{"formula": "Ge substituting for Zn near the a-HfO2/a-InGaZn4O7 interface", "case": "1.7 Å into the amorphous InGaZn4O7 from interface 1", "xc": "HISS", "remark": "one site in one model; shallow levels aren't counted", "most stable charge state over the full EF range of the a-InGaZn4O7 bandgap [e]": 2}
{"formula": "Al substituting for Zn near the a-Al2O3/a-InGaZn4O7 interface", "case": "6.9 Å into the amorphous InGaZn4O7 from interface 2, at a site bonded to 4 O", "xc": "TASK", "remark": "one site in one model; shallow levels aren't counted", "most stable charge state over the full EF range of the a-InGaZn4O7 bandgap [e]": 1}